DFT results

Ba3Fe2O6 (I4/mmm, tetragonal), element: Fe by r2SCAN+rVV10, contact part → B_hf at Fe (Fermi contact term) 29.8 T